DFT results

Q: What does r2SCAN ΔSCF on r2SCAN+rVV10 geometries give for a C atom (in CHO2; bonded to H and 2 O) of reacted HCOOH (split into CHO2 (on Hf) and H (on O)) on hydroxylated monoclinic HfO2(001), with 7.6 bridging OH per nm² (coverage 0.95 per nm²) (remark: not checked against measurements; other products may be lower)?
A: The initial-state part of the C 1s shift (relative to C bonded to H and 2 O in gaseous HCOOH) is -0.18 eV.

Task: estimate the r2SCAN ΔSCF result for Ni on C's site in C (Fd-3m) (charge +2, atom: C with 3 C at 1.50 Å and 1 Ni at 1.77 Å, 1.8 Å from the defect) (remark: such values missed their lab check; one k-point can split like atoms by about 0.3 eV).
Answer: initial-state part of the C 1s shift (relative to the perfect crystal) 1.88 eV